Computed values

baddeleyite (zirconia), Fe_Zr defect, charge -1, spin 5/2, about C1 symmetry, nucleus: Zr with 7 O at 2.03 to 2.31 Å, 3.83 Å from the atom with the most spin | PBEsol on HSE06 geometries (remark: not checked against measurements) | ⁹¹Zr quadrupole coupling constant CQ -24.6 MHz
HZO in Pc, #7, Ge_Hf defect, polar orthorhombic phase, Hf and Zr in alternate (001) planes, charge +1, spin 1/2, about C1 symmetry, nucleus: Zr with 7 O at 2.01 to 2.39 Å, 2.39 Å from the atom with the most spin | DD-PBE0 on HSE06 geometries | ⁹¹Zr quadrupole coupling constant CQ -51.2 MHz | spin-up minus spin-down electron count in the atom's Voronoi cell -0.005 electrons